Simulation summary

## a-InGaZnO₄ (low density, 5.53 g/cc), H atom (of a hydroxyl; nearest O at 0.981 and 1.88 Å; its O has In at 2.08 Å (which has 4 O), In at 2.15 Å (5 O)) at an O vacancy holding two H (charge +2; as one H on metal and a hydroxyl; the missing O was bonded to 4 In; nearest metals In at 2.3 Å, In at 2.3 Å, In at 2.3 Å, In at 2.6 Å and Ga at 3.6 Å)
r²SCAN results
remark: such values missed their lab check, which had only other elements; a learned potential made the glass
²H quadrupole coupling C_Q (eQV_zz/h): 0.247 MHz
asymmetry ηQ of the quadrupole coupling tensor: 0.06

## amorphous indium gallium zinc oxide with an atomic ratio of In:Ga:Zn = 1:3:6, H atom (of a hydroxyl; nearest O at 0.999 and 1.67 Å; its O has Ga at 1.97 Å (which has 4 O), Zn at 2.09 Å (4 O), In at 2.52 Å (4 O)) at interstitial H (charge -1; as a hydroxyl; nearest metals Ga at 2.4 Å, Zn at 2.6 Å, In at 2.7 Å, In at 2.7 Å and Zn at 3.0 Å)
LAK on r²SCAN geometries results
remark: such values missed their lab check, which had only other elements; a learned potential made the glass; metals trap two of the electrons, and in HSE06 such forms are almost never as stable as charge +1
²H quadrupole coupling C_Q (eQV_zz/h): 0.193 MHz
asymmetry ηQ of the quadrupole coupling tensor: 0.04

## amorphous indium gallium zinc oxide with an atomic ratio of In:Ga:Zn = 1:3:2, H atom (neighbours Ga at 1.71 Å (which has 4 O), Zn at 1.72 Å (3 O); nearest O at 2.65 and 2.73 Å) at an O vacancy holding one H (charge +1; as H on metal; the missing O was bonded to 1 In, 1 Ga and 1 Zn; nearest metals Zn at 1.7 Å, Ga at 2.0 Å, In at 2.6 Å, Ga at 3.1 Å and Ga at 3.2 Å)
HSE06 on r²SCAN geometries results
remark: such values missed their lab check, which had only other elements; a learned potential made the glass
²H quadrupole coupling C_Q (eQV_zz/h): 0.069 MHz
asymmetry ηQ of the quadrupole coupling tensor: 0.31

## amorphous In-Ga-O with In:Ga = 1:1, H atom (neighbours In at 1.88 Å (which has 5 O), In at 2.00 Å (5 O); nearest O at 2.58 and 2.69 Å) at an O vacancy holding one H (charge +1; as H on metal; the missing O was bonded to 2 In and 1 Ga; nearest metals In at 1.8 Å, In at 2.0 Å, Ga at 2.8 Å, In at 3.6 Å and Ga at 3.7 Å)
r²SCAN results
remark: such values missed their lab check, which had only other elements; a learned potential made the glass; includes a lasting rearrangement of the glass
²H quadrupole coupling C_Q (eQV_zz/h): 0.038 MHz
asymmetry ηQ of the quadrupole coupling tensor: 0.67

## amorphous In-Zn-O with In:Zn = 1:3, H atom (of a hydroxyl; nearest O at 0.976 and 2.73 Å; its O has Zn at 1.96 Å (which has 4 O), In at 2.08 Å (5 O)) at interstitial H (charge -1; as a hydroxyl; nearest metals Zn at 2.4 Å, Zn at 2.4 Å, In at 2.5 Å, In at 2.6 Å and Zn at 3.4 Å)
LAK on r²SCAN geometries results
remark: such values missed their lab check, which had only other elements; a learned potential made the glass; it may ionize in a larger cell; metals trap two of the electrons, and in HSE06 such forms are almost never as stable as charge +1
²H quadrupole coupling C_Q (eQV_zz/h): 0.266 MHz
asymmetry ηQ of the quadrupole coupling tensor: 0.09

## amorphous indium gallium zinc oxide with an atomic ratio of In:Ga:Zn = 1:2:1, H atom (of a hydroxyl; nearest O at 0.967 and 2.48 Å; its O has Zn at 1.91 Å (which has 5 O), Ga at 2.02 Å (5 O)) at interstitial H (charge -1; as a hydroxyl; nearest metals Zn at 2.3 Å, Ga at 2.4 Å, Zn at 2.9 Å, In at 2.9 Å and Ga at 3.0 Å)
r²SCAN results
remark: such values missed their lab check, which had only other elements; a learned potential made the glass; metals trap two of the electrons, and in HSE06 such forms are almost never as stable as charge +1; includes a lasting rearrangement of the glass
²H quadrupole coupling C_Q (eQV_zz/h): 0.302 MHz
asymmetry ηQ of the quadrupole coupling tensor: 0.06

## amorphous indium gallium zinc oxide with an atomic ratio of In:Ga:Zn = 3:1:2, H atom (neighbours In at 1.78 Å (which has 4 O), In at 2.29 Å (5 O); nearest O at 2.52 and 2.97 Å) at an O vacancy holding one H (charge +1; as H on metal; the missing O was bonded to 2 In and 1 Ga; nearest metals In at 2.0 Å, In at 2.4 Å, Ga at 2.4 Å, Ga at 3.2 Å and Zn at 3.5 Å)
HSE06 on r²SCAN geometries results
remark: such values missed their lab check, which had only other elements; a learned potential made the glass
²H quadrupole coupling C_Q (eQV_zz/h): 0.061 MHz
asymmetry ηQ of the quadrupole coupling tensor: 0.09

## amorphous Ga-Zn-O with Ga:Zn = 1:5, H atom (of a hydroxyl; nearest O at 0.968 and 2.65 Å; its O has Zn at 1.99 Å (which has 4 O), Zn at 2.09 Å (4 O), Zn at 2.10 Å (4 O)) at interstitial H (charge +1; as a hydroxyl; nearest metals Zn at 2.4 Å, Zn at 2.6 Å, Zn at 2.6 Å, Zn at 3.0 Å and Ga at 3.0 Å)
HSE06 on r²SCAN geometries results
remark: such values missed their lab check, which had only other elements; a learned potential made the glass
²H quadrupole coupling C_Q (eQV_zz/h): 0.299 MHz
asymmetry ηQ of the quadrupole coupling tensor: 0.01

## amorphous Ga-Zn-O with Ga:Zn = 5:1, H atom (of a hydroxyl; nearest O at 0.964 and 2.08 Å; its O has Ga at 1.88 Å (which has 5 O), Zn at 2.20 Å (5 O)) at interstitial H (charge -1; as a hydroxyl; nearest metals Ga at 2.6 Å, Zn at 2.7 Å, Ga at 3.1 Å, Ga at 3.2 Å and Ga at 3.3 Å)
HSE06 on r²SCAN geometries results
remark: such values missed their lab check, which had only other elements; a learned potential made the glass; metals trap two of the electrons, and in HSE06 such forms are almost never as stable as charge +1; includes a lasting rearrangement of the glass
²H quadrupole coupling C_Q (eQV_zz/h): 0.302 MHz
asymmetry ηQ of the quadrupole coupling tensor: 0.02

## amorphous indium gallium zinc oxide with an atomic ratio of In:Ga:Zn = 1:1:2, H atom (neighbours Ga at 1.65 Å (which has 3 O), Zn at 1.82 Å (3 O), In at 2.22 Å (5 O); nearest O at 2.62 and 2.66 Å) at an O vacancy holding one H (charge -1; as H on metal; the missing O was bonded to 1 In, 1 Ga and 2 Zn; nearest metals Zn at 2.0 Å, Ga at 2.0 Å, In at 2.1 Å, Zn at 2.3 Å and Zn at 3.4 Å)
r²SCAN results
remark: such values missed their lab check, which had only other elements; a learned potential made the glass; it may ionize in a larger cell; metals trap two of the electrons, and in HSE06 such forms are almost never as stable as charge +1
²H quadrupole coupling C_Q (eQV_zz/h): 0.061 MHz
asymmetry ηQ of the quadrupole coupling tensor: 0.63

## amorphous indium gallium zinc oxide with an atomic ratio of In:Ga:Zn = 2:2:1, H atom (of a hydroxyl; nearest O at 1.020 and 1.54 Å; its O has In at 2.16 Å (which has 5 O), In at 2.24 Å (6 O), In at 2.30 Å (6 O)) at interstitial H (charge +1; as a hydroxyl; nearest metals In at 2.3 Å, In at 2.6 Å, In at 2.7 Å, In at 2.7 Å and Ga at 3.0 Å)
HSE06 on r²SCAN geometries results
remark: such values missed their lab check, which had only other elements; a learned potential made the glass; includes a lasting rearrangement of the glass
²H quadrupole coupling C_Q (eQV_zz/h): 0.153 MHz
asymmetry ηQ of the quadrupole coupling tensor: 0.07

## amorphous Ga₂O₃ (a-Ga₂O₃), H atom (neighbours Ga at 1.54 Å (which has 3 O), Ga at 1.86 Å (4 O); nearest O at 2.27 and 2.43 Å) at interstitial H (charge -1; as H on metal; nearest metals Ga at 1.5 Å, Ga at 1.9 Å, Ga at 2.9 Å, Ga at 3.2 Å and Ga at 3.3 Å)
LAK on r²SCAN geometries results
remark: such values missed their lab check, which had only other elements; a learned potential made the glass; usually not the lowest form at this charge
²H quadrupole coupling C_Q (eQV_zz/h): 0.100 MHz
asymmetry ηQ of the quadrupole coupling tensor: 0.16